## clean Co(0001) surface, surface Co atom (bonded to 9 Co, and to O of the adsorbate; 0.1 Å above the adsorbate-free surface's top heavy atom; one of 3 alike) beside intact adsorbed OH, at a coverage of 1.19/nm²
RPBE ΔSCF on r2SCAN+rVV10 geometries results
remark: its calibration, in a metal, may not carry over; about the mean of a spin-split line
Co 2p3/2 core-level binding energy relative to EF (calibrated against one experimental peak): 778.14 eV

## clean (001)-oriented C54 TiSi₂ surface, Co atom (bonded to 5 C, and to Si of the surface; one of 2 alike) of intact adsorbed dicobalt hexacarbonyl tert-butylacetylene, at a coverage of 0.64/nm²
PBEsol ΔSCF on r2SCAN+rVV10 geometries results
remark: its lab check passed, but had no case like this; the thin slab distorts; the surface is metastable, as it has a lower form; partly dissociated, with a bond stretched by over 18%; its calibration, in a metal, may not carry over; less sure for a transition metal in a compound
Co 2p3/2 core-level binding energy relative to EF (calibrated against one experimental peak): 779.27 eV

## clean m-HfO₂(1̄11), Co atom (bonded to 5 C and Co; one of 2 alike) of intact adsorbed dicobalt hexacarbonyl tert-butylacetylene, at a coverage of 0.76/nm²
r2SCAN ΔSCF on r2SCAN+rVV10 geometries results
remark: its lab check passed, but had no case like this; its calibration, in a metal, may not carry over; at best metastable, as a reacted form is lower; less sure for a transition metal in a compound
Co 2p3/2 core ionization energy (relative to the vacuum level of the surface with no adsorbate, calibrated using one experimental peak): 785.68 eV